Ca3SeTe2 (P-3m1); LDA; calculated direct band gap: 2.352 eV
SrCaPt3Zn (No. 160), -0.75% uniaxial strain along [1-100]; BEEF-vdW; electronic DOS in a window of about ±0.2 eV centered on the Fermi energy: 0.328 states/eV per atom; ΔE vs. the undeformed cell: 0.487 meV atom⁻¹; uniaxial stress σ (positive in tension): -1.025 GPa